RhH(CO)4 + SiHCl → Rh(SiH2Cl)(CO)4 (insertion, gas phase); PW6B95-D3(BJ)//ωB97X-D3(BJ) (remark: the same calculation in ωB97M-V missed its lab check on transition metals' reaction enthalpies); reaction enthalpy at 298 K -236.7 kJ/mol